## Lu2WO6 (P2/c)
HSE06 results
HSE06 BTE lattice thermal conductivity κ_L in the best-conducting direction at 300 K: 5.06 W m⁻¹ K⁻¹